DFT results

GGA-PBEsol run on orthorhombic Fe₂CoNi₂ (Imm2) (remark: doubtful: it includes the strain energy of another functional's geometry) finished: energy of mixing from Fe2Ni3 and Fe2Co3 in the Immm structure = 23.97 meV/atom